Relaxed structures from a DFT study of a Si dangling bond (backed by two O and one Si) near the interface of SiO2 on Si0.75Ge0.25(110) strained to Si

They can include metastable forms and reference structures, such as a clean host or a free molecule. Learned potentials proposed many of the starting structures, and made any amorphous part.

A reaction's end (Ge24H7O73SSi128, net moment 1 μB), relaxed in r2SCAN:
233
Lattice="10.8886 0 0 0 11.5491 0 -0.1192 0.8476 31.2664" pbc="T T T"
Si 1.477 4.087 0.546
Si 1.476 0.316 0.616
Si 7.915 2.15 0.643
Si 7.94 6.075 0.634
Si 1.435 7.893 0.629
Si 2.828 6.021 0.7
Si 2.704 9.874 0.694
Si 2.877 2.202 0.772
Si 6.668 4.126 0.842
Si 6.681 8.034 0.815
Si 8.047 9.938 0.811
Si 6.603 0.215 0.867
Si 10.878 0.307 2.507
Si 9.479 2.205 2.459
Si -0.006 4.127 2.454
Si 9.476 6.037 2.463
Ge 0.003 7.959 2.563
Si 9.52 9.929 2.623
Si 4.007 6.062 2.724
Si 3.968 9.913 2.687
Si 5.324 0.258 2.793
Si 4.026 2.193 2.787
Ge 5.381 4.135 2.81
Ge 5.38 8.008 2.781
Si 1.227 0.288 4.543
Si 8.146 2.212 4.464
Si 1.271 4.181 4.483
Si 8.187 6.066 4.493
Si 6.772 0.308 4.619
Ge 2.597 2.22 4.645
Si 2.654 6.068 4.613
Si 1.285 7.964 4.607
Ge 2.633 9.92 4.635
Ge 8.174 9.924 4.606
Si 6.843 4.15 4.654
Si 6.811 7.968 4.662
Si 10.847 0.277 6.515
Ge 9.461 2.201 6.472
Ge 10.861 4.183 6.488
Si 4.075 6.076 6.507
Si 9.488 6.12 6.464
Si 10.856 8.011 6.55
Si 5.449 0.289 6.56
Ge 4.068 2.24 6.587
Si 5.463 4.176 6.554
Si 5.428 8.005 6.568
Si 4.074 9.931 6.562
Si 9.507 9.922 6.58
Ge 8.122 6.106 8.425
Ge 1.345 0.312 8.48
Si 6.79 0.309 8.484
Si 8.126 2.232 8.458
Si 2.702 2.265 8.532
Si 6.776 4.145 8.488
Si 1.335 4.152 8.47
Ge 2.718 6.096 8.476
Si 1.337 8.04 8.475
Si 6.75 8.052 8.521
Si 2.737 9.918 8.506
Si 8.146 9.944 8.497
Ge 5.413 0.32 10.442
Si 9.496 2.242 10.379
Si -0.007 4.143 10.397
Si 4.09 6.145 10.425
Ge 9.548 6.12 10.398
Si 0.02 8.078 10.431
Si 9.519 9.959 10.412
Si -0.024 0.327 10.457
Si 4.021 2.256 10.463
Ge 5.426 4.181 10.456
Si 5.44 8.047 10.481
Si 4.041 9.92 10.476
Si 8.144 2.258 12.303
Si 1.344 4.173 12.325
Ge 2.689 6.143 12.34
Si 6.787 0.35 12.396
Si 2.696 2.253 12.395
Si 6.797 4.167 12.409
Ge 8.15 6.127 12.392
Si 1.32 8.092 12.402
Si 6.759 8.066 12.44
Si 2.724 9.966 12.436
Ge 8.182 9.97 12.389
Si 1.358 11.871 12.39
Ge 9.562 2.299 14.209
Si 4.082 2.251 14.3
Si 0.039 4.236 14.261
Si 5.422 4.175 14.314
Si 9.564 6.146 14.307
Ge 4.104 6.167 14.324
Si 5.428 11.891 14.316
Si 0.01 8.062 14.363
Si 5.454 8.116 14.411
Si 9.52 9.94 14.371
Si 4.038 9.993 14.423
Ge 0.048 11.86 14.405
Ge 8.145 2.312 16.139
Si 1.49 4.196 16.107
Si 6.736 4.223 16.24
Ge 8.149 6.139 16.221
Si 6.816 11.907 16.206
Si 2.812 2.268 16.26
Si 2.741 6.14 16.263
Si 8.136 9.985 16.263
Ge 1.325 8.083 16.394
Si 6.744 8.084 16.401
Si 2.748 10.03 16.449
Si 1.379 11.969 16.419
Si 9.585 2.459 18.002
Si 0.207 4.24 17.999
Si 9.582 6.039 18.104
Si 4.166 2.257 18.193
Si 5.472 4.195 18.225
Si 4.039 6.045 18.204
Si 9.428 10.094 18.204
Si 5.569 11.925 18.171
Si 10.723 8.09 18.322
Si 5.345 7.977 18.383
Si 4.206 10.075 18.372
Si 0.175 11.779 18.471
O 8.625 2.85 19.282
H 3.267 2.203 19.386
O 1.095 4.206 19.403
O 8.656 5.587 19.396
O 1.142 10.841 19.447
H 0.047 1.38 19.457
O 8.439 10.164 19.516
O 6.412 4.221 19.588
O 3.1 5.941 19.558
O 6.46 11.882 19.565
O 6.116 7.671 19.827
Si 7.992 4.204 19.924
O 3.66 10.539 19.889
Si 1.918 5.209 20.376
Si 0.711 7.933 20.5
Si 7.381 10.912 20.471
Si 2.203 10.434 20.585
O 2.01 8.842 20.844
O 0.945 6.382 20.926
Si 6.097 8.217 21.348
O 6.59 9.759 21.286
H 10.173 9.895 21.439
O 8.305 4.122 21.48
O 2.476 4.38 21.627
O 8.107 11.85 21.571
S 10.119 8.616 21.845
O 1.924 11.313 21.918
O 4.616 8.222 22.016
O 6.957 7.25 22.341
O 4.908 3.889 22.547
O 3.056 1.979 22.562
Si 3.321 3.571 22.714
O 6.584 1.969 22.991
Si 8.702 4.572 22.963
Si 7.668 0.786 23.055
Si 2.032 0.862 23.126
O 9.127 6.137 23.088
O 9.933 3.665 23.467
O 0.643 1.586 23.564
Si 6.048 3.363 23.586
Si 8.032 7.253 23.569
Si 4.372 8.306 23.613
O 7.324 4.33 23.797
O 6.94 11.141 23.825
O 8.981 1.225 23.859
O 8.285 8.841 23.87
O 3.083 9.201 23.946
Si 10.19 2.235 24.188
O 2.89 3.954 24.237
O 4.075 6.822 24.212
H 0.322 9.374 24.218
O 5.68 8.948 24.332
Si 7.09 9.716 24.534
O 2.586 11.674 24.457
O 5.305 3.228 25.029
O 0.707 9.842 24.968
Si 2.292 10.16 24.985
O 7.712 6.748 25.095
Si 3.852 3.744 25.537
Si 3.555 6.658 25.745
O 10.155 2.494 25.797
O 1.957 6.931 25.842
O 10.221 7.079 26.088
O 7.432 9.979 26.085
O 9.02 4.809 26.336
O 3.938 5.181 26.284
Si 8.752 6.404 26.293
O 3.236 2.629 26.512
O 2.814 9.964 26.509
H 6.424 0.731 26.608
O 4.321 7.796 26.593
Si 0.734 7.023 26.894
Si 9.455 3.383 26.962
Si 6.615 10.925 27.126
Si 3.981 9.199 27.332
O 5.203 10.223 27.387
O 8.122 2.737 27.635
O 8.119 6.996 27.653
O 1.35 1.29 27.795
Si 2.624 2.263 27.949
O 0.832 5.753 27.875
O 0.904 8.294 27.865
O 10.459 3.56 28.223
O 7.41 10.965 28.533
O 9.834 12.042 28.553
O 2.157 3.627 28.695
O 9.602 9.445 28.734
Si 0.772 4.459 28.813
O 3.71 1.476 28.86
O 7.367 4.911 28.928
O 3.727 8.749 28.874
Si 7.442 3.312 28.992
Si 7.398 6.511 29.004
Si 0.282 9.172 29.049
Si 0.509 12.114 28.963
O 5.916 2.806 29.075
O 5.886 7.1 29.088
O 1.06 10.596 29.119
Si 8.888 10.848 29.121
Si 4.775 2.059 29.926
Si 4.723 7.926 29.863
O 8.292 2.881 30.318
O 8.291 6.955 30.295
O 0.645 1.325 30.391
O 0.538 4.861 30.364
O 0.433 8.503 30.515
O 3.793 6.907 30.711
O 8.865 10.945 30.731
O 5.478 0.904 30.811
O 5.475 8.981 30.836
H 3.533 10.744 30.823
O 3.976 3.065 30.912
H 5.583 5.012 30.986

A reaction's end (Ge24H7O73SSi128, net moment 1 μB), relaxed in r2SCAN:
233
Lattice="10.8886 0 0 0 11.5491 0 -0.1192 0.8476 31.2664" pbc="T T T"
Si 1.501 0.328 0.632
Si 7.936 2.152 0.642
Si 1.496 4.075 0.581
Si 7.967 6.073 0.637
Si 2.837 6.029 0.693
Si 1.457 7.903 0.66
Si 2.726 9.881 0.707
Si 2.91 2.201 0.795
Si 6.686 4.128 0.839
Si 8.077 9.932 0.81
Si 6.632 0.209 0.859
Si 6.715 8.03 0.852
Si 0.006 0.299 2.509
Si 9.496 2.196 2.462
Si 0.015 4.113 2.479
Si 9.499 6.021 2.465
Ge 0.012 7.95 2.573
Si 9.54 9.923 2.624
Si 4.026 6.042 2.713
Si 3.99 9.902 2.694
Si 5.352 0.241 2.788
Si 4.058 2.177 2.801
Ge 5.406 4.121 2.811
Ge 5.393 7.991 2.797
Si 1.242 0.266 4.541
Si 8.161 2.188 4.464
Si 1.289 4.155 4.498
Si 8.203 6.041 4.49
Si 6.789 0.284 4.617
Ge 2.615 2.194 4.648
Si 2.67 6.043 4.604
Si 1.301 7.94 4.605
Ge 2.646 9.897 4.633
Ge 8.185 9.899 4.602
Si 6.861 4.127 4.655
Si 6.826 7.941 4.67
Si 10.854 0.241 6.503
Ge 9.471 2.166 6.471
Ge -0.019 4.147 6.493
Si 5.473 4.141 6.547
Si 4.085 6.039 6.499
Si 9.5 6.085 6.459
Si -0.023 7.976 6.54
Si 5.459 0.253 6.554
Ge 4.08 2.204 6.587
Si 5.437 7.968 6.567
Si 4.085 9.894 6.555
Si 9.516 9.885 6.574
Ge 8.127 6.059 8.414
Ge 1.35 0.263 8.46
Si 6.796 0.262 8.477
Si 2.704 2.217 8.522
Si 8.13 2.186 8.454
Si 1.339 4.105 8.47
Si 6.78 4.098 8.479
Ge 2.721 6.047 8.464
Si 1.343 7.992 8.46
Si 6.755 8.002 8.517
Si 2.742 9.87 8.49
Si 8.149 9.895 8.488
Si 9.496 2.184 10.375
Si -0.008 4.085 10.392
Ge 5.422 4.121 10.439
Si 4.085 6.083 10.415
Ge 9.547 6.061 10.386
Si 0.022 8.016 10.408
Si 9.519 9.897 10.4
Si -0.028 11.816 10.424
Ge 5.41 11.812 10.427
Si 4.018 2.199 10.451
Si 5.437 7.984 10.469
Si 4.045 9.859 10.454
Si 8.138 2.189 12.297
Si 1.329 4.103 12.325
Ge 2.689 6.064 12.336
Si 1.358 11.799 12.339
Si 2.684 2.187 12.376
Si 6.789 4.093 12.388
Ge 8.139 6.052 12.373
Si 1.319 8.018 12.372
Si 6.75 7.991 12.428
Si 2.721 9.895 12.4
Ge 8.167 9.897 12.37
Si 6.782 11.832 12.378
Ge 9.543 2.211 14.212
Si 4.062 2.171 14.281
Si 5.433 4.071 14.303
Si 0.015 4.153 14.261
Ge 4.109 6.067 14.318
Si 9.54 6.066 14.291
Si -0.017 7.982 14.309
Ge 0.029 11.775 14.322
Si 5.421 11.826 14.293
Si 5.44 8.031 14.395
Si 4.042 9.917 14.376
Si 9.495 9.863 14.352
Si 1.462 4.096 16.111
Si 2.783 2.167 16.237
Ge 8.232 2.181 16.224
Si 6.785 4.076 16.21
Si 2.724 6.036 16.244
Ge 8.103 6.05 16.194
Si 8.083 9.916 16.235
Si 6.771 11.835 16.209
Ge 1.308 7.979 16.314
Si 1.355 11.85 16.316
Si 6.707 8.018 16.397
Si 2.713 9.928 16.359
Si 0.211 4.168 18.033
Si 9.672 2.319 18.143
Si 9.541 5.922 18.059
Si 4.084 5.96 18.143
Si 4.135 2.188 18.174
Si 5.491 4.093 18.158
Si 10.616 8.001 18.163
Si 9.398 10.001 18.151
Si 5.482 11.813 18.166
Si -0.02 11.823 18.251
Si 5.268 7.954 18.365
Si 4.021 10.009 18.351
H 3.241 2.189 19.37
O 8.634 2.738 19.354
O 1.129 4.229 19.419
O 8.635 5.489 19.374
O 6.399 4.107 19.542
O 8.52 10.1 19.55
O 6.451 11.749 19.5
O 3.261 5.809 19.556
O 0.875 11.63 19.624
O 3.203 10.405 19.745
O 6 7.677 19.837
Si 7.97 4.108 19.916
Si 1.974 5.262 20.343
Si 0.34 7.948 20.381
Si 7.418 10.867 20.445
Si 1.824 10.704 20.556
O 1.075 6.542 20.703
O 1.199 9.243 20.861
O 6.62 9.736 21.285
Si 6.022 8.234 21.35
O 8.237 4.066 21.484
O 8.084 11.894 21.5
O 2.437 4.544 21.7
O 1.953 11.445 21.982
O 4.555 8.341 22.051
O 6.852 7.237 22.342
O 3.057 2.13 22.549
H 10.716 7.866 22.487
O 4.914 4.003 22.568
Si 3.319 3.713 22.741
Si 8.674 4.589 22.928
O 9.057 6.167 22.938
Si 7.679 0.851 22.983
O 6.562 2.011 22.952
H 1.66 8.144 23.036
Si 2.071 1.007 23.161
O 9.944 3.761 23.462
Si 8.008 7.277 23.494
S 0.619 7.456 23.518
O 0.678 1.704 23.612
Si 6.045 3.402 23.576
O 8.364 8.865 23.643
Si 4.42 8.421 23.668
O 8.996 1.326 23.759
O 7.328 4.36 23.817
O 7.008 11.183 23.775
O 3.204 9.387 24.072
Si 10.191 2.32 24.169
O 4.06 6.938 24.239
O 2.916 4.062 24.281
O 5.806 8.964 24.311
Si 7.225 9.744 24.427
O 2.713 11.886 24.495
H 0.46 9.351 24.634
O 5.315 3.231 25.021
O 0.799 10.198 24.985
O 7.818 6.847 25.06
Si 2.396 10.395 25.064
Si 3.896 3.808 25.558
O 10.12 2.546 25.78
Si 3.607 6.713 25.786
O 2.004 6.894 25.95
O 7.623 9.973 25.975
O 10.263 7.129 26.248
O 9.022 4.872 26.343
O 4.069 5.247 26.291
Si 8.78 6.471 26.317
H 6.637 0.725 26.497
O 3.256 2.724 26.549
O 4.34 7.88 26.613
O 2.912 10.144 26.584
Si 9.455 3.439 26.956
Si 0.796 7.044 27.012
Si 6.787 10.915 27.015
Si 4.075 9.306 27.334
O 5.361 10.242 27.256
O 8.133 2.782 27.637
O 8.06 7.044 27.639
O 1.377 1.333 27.802
O 1.043 8.36 27.9
Si 2.648 2.308 27.971
O 0.866 5.82 28.04
O 10.48 3.604 28.201
O 7.503 10.935 28.462
O 9.88 12.064 28.573
O 9.697 9.458 28.715
O 2.168 3.649 28.752
O 3.735 1.5 28.861
Si 0.774 4.463 28.878
O 7.389 4.942 28.944
O 3.837 8.897 28.886
Si 7.46 3.343 29.001
Si 7.394 6.542 29.01
Si 0.552 12.155 28.981
O 5.935 2.836 29.087
O 5.881 7.117 29.109
Si 0.37 9.217 29.073
Si 8.953 10.844 29.109
O 1.123 10.649 29.167
Si 4.803 2.067 29.932
Si 4.744 7.983 29.875
O 8.316 2.897 30.317
O 8.3 6.99 30.293
O 0.678 1.371 30.406
O 0.502 4.798 30.437
O 0.475 8.527 30.531
O 3.759 6.972 30.671
O 8.881 10.917 30.718
O 5.515 0.902 30.796
H 3.555 10.744 30.838
O 4.008 3.059 30.934
O 5.509 8.99 30.88
H 5.591 5.026 30.991

A reaction's end (Ge24H7O73SSi128, net moment 1 μB), relaxed in r2SCAN:
233
Lattice="10.8886 0 0 0 11.5491 0 -0.1192 0.8476 31.2664" pbc="T T T"
Si 7.95 2.145 0.644
Si 1.488 4.049 0.6
Si 7.975 6.074 0.62
Si 1.475 7.887 0.595
Si 1.536 0.319 0.65
Si 2.833 5.997 0.7
Si 2.747 9.865 0.695
Si 2.927 2.201 0.821
Si 6.704 4.123 0.828
Si 6.713 8.021 0.838
Si 8.069 9.932 0.788
Si 6.63 0.212 0.852
Si 0.013 0.287 2.505
Si 9.502 2.183 2.465
Si 0.01 4.105 2.487
Si 9.503 6.017 2.452
Ge 0.022 7.944 2.521
Si 9.54 9.913 2.602
Si 4.024 6.036 2.717
Si 3.997 9.891 2.689
Si 5.358 0.232 2.786
Si 4.078 2.175 2.815
Ge 5.42 4.123 2.801
Ge 5.399 7.981 2.79
Si 1.247 0.258 4.537
Si 8.163 2.18 4.462
Si 1.292 4.149 4.5
Si 8.211 6.038 4.484
Si 6.795 0.273 4.614
Ge 2.619 2.189 4.649
Si 6.869 4.124 4.649
Si 2.67 6.039 4.605
Si 1.301 7.935 4.573
Ge 2.649 9.889 4.625
Ge 8.194 9.889 4.59
Si 6.83 7.935 4.665
Si 5.462 0.246 6.549
Si 10.857 0.236 6.499
Ge 9.473 2.16 6.469
Ge -0.017 4.142 6.493
Si 5.476 4.137 6.54
Si 4.087 6.036 6.497
Si 9.504 6.081 6.454
Si -0.019 7.972 6.516
Si 4.087 9.888 6.55
Ge 4.085 2.199 6.587
Si 5.44 7.963 6.563
Si 9.519 9.879 6.565
Si 8.13 2.182 8.45
Ge 8.129 6.055 8.41
Si 1.345 7.988 8.439
Ge 1.352 0.259 8.457
Si 6.797 0.258 8.473
Si 2.707 2.214 8.521
Si 1.342 4.101 8.469
Si 6.781 4.095 8.474
Ge 2.723 6.044 8.46
Si 6.756 7.999 8.515
Si 2.743 9.866 8.484
Si 8.151 9.891 8.481
Si 9.497 2.182 10.37
Si -0.006 4.082 10.392
Ge 5.422 4.119 10.436
Si 4.085 6.08 10.412
Ge 9.548 6.057 10.385
Si 0.022 8.013 10.385
Si 9.52 9.894 10.394
Si -0.027 11.813 10.42
Ge 5.41 11.809 10.423
Si 4.018 2.197 10.451
Si 5.437 7.982 10.468
Si 4.043 9.857 10.45
Si 8.136 2.188 12.29
Si 1.328 4.101 12.328
Ge 2.688 6.063 12.331
Si 1.318 8.017 12.346
Si 1.354 11.8 12.339
Si 2.686 2.184 12.378
Si 6.788 4.091 12.386
Ge 8.139 6.05 12.373
Si 6.75 7.99 12.428
Si 2.718 9.894 12.397
Ge 8.166 9.897 12.366
Si 6.781 11.83 12.374
Ge 9.525 2.214 14.213
Si 4.068 2.17 14.283
Si 5.433 4.075 14.303
Si 0.009 4.15 14.264
Ge 4.112 6.069 14.311
Si 9.536 6.066 14.296
Si -0.023 7.982 14.273
Ge 0.019 11.779 14.32
Si 5.425 11.82 14.294
Si 5.444 8.033 14.399
Si 4.041 9.917 14.372
Si 9.492 9.863 14.351
Si 1.46 4.093 16.11
Si 2.786 2.166 16.238
Ge 8.196 2.189 16.218
Si 6.753 4.096 16.233
Si 2.718 6.036 16.226
Ge 8.105 6.058 16.21
Si 6.763 11.817 16.222
Ge 1.306 7.979 16.267
Si 8.107 9.908 16.256
Si 1.354 11.853 16.307
Si 6.709 8.022 16.409
Si 2.708 9.928 16.351
Si 0.205 4.163 18.031
Si 9.653 2.324 18.117
Si 9.561 5.929 18.075
Si 10.644 7.985 18.077
Si 4.125 2.185 18.188
Si 5.442 4.12 18.189
Si 4.02 5.992 18.164
Si 9.451 9.986 18.172
Si -0.014 11.845 18.246
Si 5.464 11.801 18.18
Si 5.252 7.956 18.366
Si 3.989 9.995 18.366
O 8.595 2.745 19.31
H 3.212 2.172 19.369
O 1.105 4.237 19.429
O 8.633 5.499 19.374
O 3.116 5.958 19.54
O 8.536 10.078 19.542
O 6.463 11.737 19.493
O 6.381 4.143 19.553
O 0.901 11.712 19.614
O 5.967 7.671 19.845
O 3.136 10.326 19.757
Si 7.958 4.116 19.897
Si 1.869 5.339 20.345
Si 7.436 10.852 20.429
Si 1.747 10.675 20.533
O 0.847 6.535 20.679
O 0.962 9.278 20.698
H 9.746 8.009 20.974
Si 0.289 7.929 21.306
O 6.629 9.732 21.269
Si 6.016 8.239 21.353
O 8.25 4.032 21.458
O 8.116 11.871 21.485
O 2.403 4.645 21.697
O 1.898 11.37 21.991
O 4.56 8.376 22.073
O 6.863 7.242 22.328
O 2.931 2.153 22.417
O 4.868 3.963 22.503
Si 3.264 3.718 22.676
O 6.544 1.989 22.867
Si 8.656 4.564 22.906
O 9.057 6.132 22.913
Si 7.658 0.829 22.952
Si 2.033 0.998 23.104
S 0.736 7.743 23.333
Si 6.016 3.372 23.501
O 9.917 3.726 23.456
Si 8.039 7.274 23.461
O 0.629 1.637 23.607
O 8.37 8.869 23.628
H 0.487 9.032 23.621
Si 4.408 8.434 23.689
O 6.96 11.162 23.724
O 8.943 1.304 23.785
O 7.289 4.337 23.765
Si 10.158 2.287 24.167
O 2.892 4.013 24.236
O 4.022 6.944 24.218
O 3.252 9.445 24.153
O 5.812 8.935 24.35
Si 7.222 9.74 24.406
O 2.764 11.944 24.43
O 5.297 3.171 24.945
O 7.812 6.839 25.024
Si 2.551 10.505 25.15
O 0.939 10.326 25.255
Si 3.896 3.768 25.496
Si 3.557 6.659 25.746
O 10.113 2.528 25.776
O 1.951 6.75 25.942
O 7.664 10.032 25.936
H 0.603 9.784 25.976
O 4.088 5.207 26.218
O 10.245 7.117 26.196
O 8.998 4.858 26.312
Si 8.76 6.458 26.281
O 3.276 2.703 26.515
H 6.27 12.109 26.478
O 4.229 7.824 26.614
O 3.175 10.293 26.639
Si 9.452 3.438 26.941
Si 0.762 7.036 26.984
Si 6.764 10.844 27.029
Si 4.133 9.224 27.398
O 5.579 9.876 27.484
O 8.147 2.769 27.64
O 8.053 7.039 27.611
O 1.012 8.461 27.723
O 1.397 1.388 27.795
Si 2.664 2.368 27.952
O 10.495 3.651 28.163
O 0.782 5.946 28.159
O 7.574 11.107 28.394
O 9.936 12.128 28.596
O 2.181 3.745 28.671
O 9.723 9.526 28.67
O 3.736 1.563 28.861
Si 0.765 4.51 28.877
O 7.452 4.939 28.947
O 3.764 8.792 28.92
Si 7.485 3.339 29.006
Si 7.405 6.538 28.995
Si 0.401 9.252 28.997
Si 0.608 12.192 28.981
O 5.948 2.87 29.1
O 5.876 7.071 29.102
O 1.171 10.674 29.107
Si 8.987 10.914 29.09
Si 4.807 2.109 29.938
Si 4.737 7.917 29.89
O 8.336 2.878 30.32
O 8.303 7.016 30.273
O 0.748 1.383 30.411
O 0.548 8.513 30.423
O 0.502 4.745 30.455
O 3.792 6.887 30.706
O 8.877 10.922 30.696
O 5.505 0.927 30.792
H 3.579 10.754 30.829
O 4.005 3.094 30.94
O 5.5 8.954 30.867
H 5.617 5.007 30.975

A reaction's end (Ge24H7O73SSi128, net moment 1 μB), relaxed in HSE06:
233
Lattice="10.8886 0 0 0 11.5491 0 -0.1192 0.8476 31.2664" pbc="T T T"
Si 1.498 4.071 0.59
Si 7.964 6.075 0.649
Si 1.509 0.323 0.658
Si 7.936 2.158 0.666
Si 2.838 6.027 0.7
Si 1.46 7.902 0.67
Si 2.73 9.877 0.732
Si 2.912 2.2 0.815
Si 8.064 9.937 0.818
Si 6.626 0.217 0.876
Si 6.687 4.13 0.858
Si 6.71 8.029 0.864
Si 0.003 0.299 2.522
Si 9.496 2.197 2.479
Si 0.013 4.115 2.485
Si 9.495 6.019 2.475
Ge 0.009 7.95 2.58
Si 9.537 9.924 2.626
Si 4.022 6.042 2.722
Si 3.99 9.902 2.713
Si 5.349 0.241 2.804
Si 4.061 2.177 2.816
Ge 5.406 4.125 2.829
Ge 5.39 7.989 2.811
Si 1.237 0.265 4.55
Si 8.159 2.189 4.473
Si 1.286 4.159 4.501
Si 8.204 6.041 4.498
Si 6.789 0.284 4.627
Si 2.667 6.044 4.61
Si 1.299 7.939 4.612
Ge 2.643 9.898 4.648
Ge 8.185 9.899 4.606
Ge 2.61 2.195 4.656
Si 6.865 4.128 4.669
Si 6.827 7.939 4.68
Si 10.851 0.239 6.509
Ge 9.47 2.165 6.478
Ge -0.021 4.148 6.497
Si 4.086 6.04 6.5
Si 9.501 6.087 6.461
Si -0.025 7.977 6.544
Si 5.46 0.253 6.56
Ge 4.081 2.205 6.591
Si 5.473 4.142 6.553
Si 5.436 7.968 6.572
Si 4.088 9.894 6.564
Si 9.515 9.884 6.578
Ge 8.125 6.061 8.413
Ge 1.351 0.262 8.462
Si 6.797 0.262 8.479
Si 2.704 2.219 8.525
Si 8.128 2.186 8.457
Si 1.34 4.104 8.472
Si 6.78 4.098 8.481
Ge 2.721 6.048 8.463
Si 1.343 7.995 8.458
Si 6.753 8.005 8.52
Si 2.744 9.869 8.493
Si 8.148 9.895 8.488
Si 9.496 2.184 10.373
Si -0.009 4.083 10.391
Ge 5.42 4.122 10.438
Si 4.086 6.086 10.412
Ge 9.55 6.062 10.382
Si 0.023 8.02 10.402
Si 9.519 9.898 10.396
Si -0.03 11.816 10.422
Ge 5.408 11.812 10.426
Si 4.016 2.199 10.45
Si 5.437 7.985 10.47
Si 4.044 9.857 10.454
Si 8.138 2.19 12.291
Si 1.329 4.102 12.321
Ge 2.685 6.066 12.33
Si 1.358 11.798 12.331
Si 2.68 2.185 12.37
Si 6.79 4.091 12.383
Ge 8.14 6.053 12.367
Si 1.318 8.022 12.364
Si 6.749 7.992 12.426
Si 2.72 9.896 12.396
Ge 8.166 9.898 12.365
Si 6.783 11.834 12.375
Ge 9.545 2.211 14.205
Si 4.062 2.17 14.269
Si 5.43 4.069 14.29
Si 0.018 4.155 14.256
Ge 4.111 6.069 14.308
Si 9.544 6.068 14.281
Si -0.017 7.982 14.298
Si 9.494 9.861 14.348
Ge 0.03 11.773 14.314
Si 5.421 11.827 14.286
Si 5.44 8.035 14.39
Si 4.042 9.919 14.366
Si 1.469 4.095 16.101
Si 2.788 2.166 16.223
Ge 8.228 2.181 16.214
Si 6.782 4.076 16.19
Si 2.727 6.035 16.233
Ge 8.096 6.053 16.175
Si 8.08 9.916 16.226
Si 6.767 11.832 16.202
Ge 1.31 7.978 16.298
Si 2.714 9.929 16.344
Si 1.362 11.851 16.302
Si 6.702 8.021 16.392
Si 0.213 4.175 18.018
Si 9.539 5.923 18.034
Si 9.678 2.325 18.126
Si 5.496 4.091 18.137
Si 4.086 5.954 18.132
Si 10.613 8 18.139
Si 9.401 10.005 18.136
Si 4.143 2.186 18.156
Si -0.017 11.829 18.229
Si 5.477 11.804 18.158
Si 4.01 10.005 18.341
Si 5.261 7.952 18.361
H 3.245 2.195 19.347
O 8.655 2.743 19.345
O 8.639 5.487 19.348
O 1.113 4.247 19.412
O 6.414 4.099 19.51
O 3.259 5.793 19.538
O 8.533 10.117 19.535
O 6.443 11.73 19.49
O 0.872 11.642 19.603
O 3.18 10.396 19.726
O 5.987 7.68 19.833
Si 7.979 4.11 19.894
Si 1.971 5.269 20.333
Si 0.332 7.947 20.358
Si 7.422 10.864 20.433
Si 1.806 10.708 20.538
O 1.094 6.561 20.694
O 1.164 9.257 20.839
Si 6.031 8.23 21.346
O 6.642 9.723 21.269
O 8.235 4.08 21.462
O 8.074 11.894 21.491
O 2.431 4.55 21.689
O 1.929 11.444 21.965
O 4.572 8.345 22.056
O 6.859 7.234 22.338
O 3.013 2.13 22.524
H 10.695 7.919 22.527
O 4.896 3.972 22.551
Si 3.3 3.704 22.726
Si 8.658 4.582 22.914
O 9.052 6.155 22.948
Si 7.669 0.836 22.976
O 6.558 1.998 22.951
H 1.655 8.157 23.016
Si 2.045 1.001 23.147
O 9.912 3.736 23.452
Si 8.004 7.266 23.499
S 0.619 7.476 23.514
O 0.654 1.687 23.615
Si 6.03 3.389 23.561
O 8.366 8.851 23.646
Si 4.429 8.422 23.671
O 8.981 1.3 23.764
O 7.304 4.359 23.787
O 6.995 11.163 23.753
O 3.223 9.4 24.066
Si 10.168 2.303 24.169
O 4.044 6.947 24.239
O 2.911 4.05 24.268
O 5.818 8.944 24.319
Si 7.23 9.736 24.421
O 2.709 11.888 24.472
H 0.493 9.348 24.645
O 5.306 3.224 25.007
O 0.826 10.189 25.006
O 7.821 6.84 25.066
Si 2.418 10.402 25.062
Si 3.89 3.802 25.543
O 10.095 2.543 25.777
Si 3.598 6.71 25.783
O 1.997 6.881 25.961
O 7.638 9.989 25.96
O 9.002 4.863 26.348
O 4.066 5.242 26.269
Si 8.774 6.461 26.325
O 10.262 7.106 26.26
H 6.608 0.719 26.485
O 3.252 2.725 26.542
O 4.33 7.869 26.615
O 2.956 10.158 26.574
Si 9.451 3.439 26.962
Si 0.793 7.044 27.023
Si 6.798 10.915 27.007
Si 4.094 9.298 27.335
O 5.396 10.205 27.269
O 8.059 7.035 27.648
O 8.145 2.784 27.669
O 1.396 1.334 27.827
O 1.031 8.37 27.895
Si 2.66 2.319 27.972
O 0.873 5.841 28.071
O 10.496 3.62 28.184
O 7.531 10.96 28.44
O 9.904 12.069 28.601
O 2.178 3.662 28.739
O 9.706 9.47 28.739
O 3.759 1.527 28.858
Si 0.784 4.47 28.879
O 3.851 8.89 28.885
Si 7.474 3.35 29.03
O 7.401 4.945 28.967
Si 7.397 6.542 29.025
Si 0.575 12.152 29.003
O 5.95 2.849 29.122
O 5.884 7.11 29.123
Si 0.378 9.221 29.082
Si 8.963 10.855 29.118
O 1.139 10.646 29.18
Si 4.808 2.083 29.949
Si 4.748 7.978 29.882
O 8.326 2.91 30.347
O 8.295 6.993 30.308
O 0.701 1.359 30.429
O 0.517 4.782 30.443
O 0.493 8.532 30.536
O 3.757 6.977 30.68
O 8.852 10.924 30.721
O 5.508 0.918 30.817
O 3.997 3.063 30.945
O 5.51 8.98 30.889
H 3.562 10.744 30.866
H 5.59 5.022 31.012
